First-principles data

Q: What does r²SCAN on r²SCAN+rVV10 geometries give for the adsorbed product of the step O-SiMe(OMe)2* + O3 → O-Si(OMe)2(OOOMe)* (earlier: SiMe(OMe)3 binds at O-H and loses OMe as MeOH) on α-cristobalite SiO2(101) with 4.9 single silanols per nm² (coverage 0.61 per nm²) (remark: the product may have lower forms)?
A: The change in the vacuum energy level from the adsorbate-free to the adsorbate-covered surface is -0.28 eV.

Q: What does r²SCAN on r²SCAN+rVV10 geometries give for reacted SF4 (split into F2S (with no bond to the surface) and 2 × F (on Si)) on Si(100)-(2×1), with one OH and one H on each dimer, and every OH on the same side of the row (coverage 0.85 per nm²) (remark: the surface is metastable, as it has a lower form; other products may be lower)?
A: The change in the vacuum energy level from the adsorbate-free to the adsorbate-covered surface is 0.29 eV.

Task: estimate the r²SCAN on r²SCAN+rVV10 geometries result for intact adsorbed TiCl4 on monoclinic ZrO2(-111) hydroxylated to 4.5 bridged OH groups/nm² (adsorbed at an areal density of 0.75/nm²) (remark: a bond of the surface opens).
Answer: change in the vacuum energy level from the adsorbate-free to the adsorbate-covered surface 1.01 eV

Q: What does r²SCAN on r²SCAN+rVV10 geometries give for intact adsorbed NbCl5 on hydroxylated monoclinic HfO2 (-111) facet with 2.3 terminal OH and 2.3 μ-OH groups per nm² (adsorbed at an areal density of 0.76/nm²) (remark: a bond of the surface opens)?
A: The change in the vacuum energy level from the adsorbate-free to the adsorbate-covered surface is 0.59 eV.

Task: estimate the r²SCAN on r²SCAN+rVV10 geometries result for the adsorbed product of the step O-H* + O-SiH3* → (O)2SiH2* + H2 (earlier: SiH3(NiPr2) binds at O-H and loses NiPr2 as HNiPr2) on (0001)-oriented α-Al2O3 with its surface hydroxylated to 15.3 bridging OH per nm² (adsorbed at an areal density of 0.73/nm²) (remark: the product may have lower forms).
Answer: change in the vacuum energy level from the adsorbate-free to the adsorbate-covered surface 0.35 eV

Task: estimate the r²SCAN on r²SCAN+rVV10 geometries result for intact adsorbed GaEt3 on β-Si3N4(0001) termination carrying 6.0 OH + 6.0 NH per nm² (adsorbed at an areal density of 0.67/nm²) (remark: the surface is metastable, as it has a lower form).
Answer: change in the vacuum energy level from the adsorbate-free to the adsorbate-covered surface 0.00 eV

Task: estimate the r²SCAN on r²SCAN+rVV10 geometries result for intact adsorbed HF on a-InGaZnO4 (6.9 OH/nm²) (adsorbed at an areal density of 0.86/nm²) (remark: one small patch, and a learned potential made the glass; the surface is metastable, as it has a lower form; at best metastable, as a reacted form is lower; a bond of the surface opens).
Answer: change in the vacuum energy level from the adsorbate-free to the adsorbate-covered surface 0.62 eV